{"compound": "Heusler FeCo2In", "system": "uniaxially strained by +2% along [111]", "method": "PBEsol", "net spin moment [μB/atom]": 1.3}